Computed values

When the nearest metal to an H on metal at an O vacancy holding two H (charge +2) in amorphous In-Ga mixed oxide with a molar In-to-Ga ratio of 1:1 is calculated with HSE06 ΔSCF on r2SCAN geometries (remark: not checked against measurements; a learned potential made the glass; without the cell's charged background, about 0.2 eV higher per unit of positive charge; some sites aren't minima in HSE06), the Ga 2p BE shift vs. the defect-free film's Ga mean (average of 7 Ga sites) is 0.34 eV, the ΔEB(Ga 2p) relative to the Ga average in the defect-free film (minimum of 7 Ga sites) is 0.12 eV and the maximum ΔEB(Ga 2p) over 7 Ga-occupied sites, referenced to the mean for Ga in the defect-free film is 0.84 eV.

We ran r2SCAN on Al1 Rh1 in Pm-3m, #221 and found that its average Bader charge of Rh is -2.14 e and its average Bader charge of Al is 2.14 e.